Calculated properties

crystal & space group & theory & net magnetic moment [μB per atom] \\
\hline
vonsenite (Fe3O2(BO3)) & - & r2SCAN+U & 0.00 \\
orthorhombic K6Ir2O9 & Pmmn, no. 59 & DFT (r2SCAN) & 0.00 \\
tetragonal Mg2ZrO4 & P4122, no. 91 & DFT (r2SCAN) & 0.00 \\
triclinic Fe12(BO3)(CO3)11 & P1, no. 1 & r2SCAN+U & 0.02 \\
InAl15C4O16 & Pm & DFT (r2SCAN) & 0.00 \\
alpha-quartz germanium dioxide & P3121, no. 152 & HSEsol & 0.00 \\
triclinic NbMo6S8 & P-1, no. 2 & DFT (r2SCAN) & 0.00 \\
tetragonal CsRh4GeSiAs & P4/mmm, no. 123 & DFT (r2SCAN) & 0.00 \\